When the band of the Si-H stretch of SiH bonded to Ge and two Si (one mode per cell) at the reacting site after the step SiH2* → SiH* + H* (bridging neighbouring atoms of two dimers in one row (Si and Ge)) on otherwise bare Si(001)-2×1 (lateral cell size 2.4 nm²) is calculated with DFT-PBEsol (remark: the product may have lower forms), the band position (harmonic approximation) is 1982 cm⁻¹.